Calculated properties

| crystal | case | functional | remark | result |
|---|---|---|---|---|
| clean α-Al$_{2}$O$_{3}$(0001) | surface Al atom (bonded to 3 O, and to F of the adsorbate; 0.5 Å above the adsorbate-free surface's top heavy atom) beside reacted MoF6 (split into F4Mo (on Al and O) and 2 × F (on Al)), adsorbed at a surface density of 0.73 × 10¹⁴ per cm² | r2SCAN ΔSCF on r2SCAN+rVV10 geometries | its lab check passed, but had no case like this; its calibration, in a metal, may not carry over; other products may be lower | Al 2p3/2 binding energy (referenced to the vacuum level of the adsorbate-free surface, calibrated to one measured line) 78.45 eV |
| bare RuAl (110) substrate | surface Al atom (bonded to 6 Ru and 2 Al, and to F of the adsorbate; level with the adsorbate-free surface's top heavy atom; one of 2 alike) beside reacted NF3 (split into N (on Al and Ru) and 3 × F (on Al and Ru)), adsorbed at a surface density of 1.00 × 10¹⁴ per cm² | RPBE ΔSCF on r2SCAN+rVV10 geometries | its lab check passed, but had no case like this; its calibration, in a metal, may not carry over; other products may be lower | binding energy of the Al 2p3/2 photoemission line (zero at the Fermi level, calibrated using one measured line) 72.33 eV |
| bare NiAl(110) | surface Al atom (bonded to 6 Ni and 3 Al, and to O of the adsorbate; 0.2 Å above the adsorbate-free surface's top heavy atom; one of 2 alike) beside intact adsorbed CO2, coverage 1.08 per nm² | RPBE ΔSCF on r2SCAN+rVV10 geometries | its lab check passed, but had no case like this; its calibration, in a metal, may not carry over; at best metastable, as a reacted form is lower | binding energy of the Al 2p3/2 photoemission line (zero at the Fermi level, calibrated using one measured line) 73.03 eV |